crystal; symmetry; case; theory; remark; result
(010) RbGeF2Cl surface; P2_1/m, monoclinic; d_slab = 9.0 Å; optB88-vdW; -; conduction band minimum below the vacuum level 2.31 eV
UScS3; Cmcm; As substituting for S (site 1 of 2), 16.7% As; HSE06; -; "total magnetization of the cell 4.772 μB; largest local magnetic moment (spin contribution) 2.281 μB"
HfSrO3; R-3c, rhombohedral; vanadium-for-Hf substitution, site fraction 1/6; r2SCAN; doubtful; energy of substitution 3.56 eV
MgMnBi2S4Br2; C2/m; -; r2SCAN; not the ground state; effective mass of electrons 0.45 m₀